DFT-r2SCAN predicts that a 2D sheet of Sn2GeTe5Se has an enthalpy of formation of -0.04 eV/atom.
PBEsol+D3(BJ) gives Mg3ZnCd2Te6 (No. 8) (remark: doubtful: it includes the strain energy of another functional's geometry) an enthalpy of formation of -0.51 eV/atom.